Task: estimate the B3LYP-D4/C-PCM with 12 explicit outer waters result for aqueous CH3N4⁺ (singlet, protonated at ring N ×2; ligand, in any protonation state: tetrazolate).
Answer: mean H-bond count with outer waters (solute as donor) 2 and average hydrogen-bond number ⟨NHB⟩ (donor: outer waters, acceptor: solute) 0.7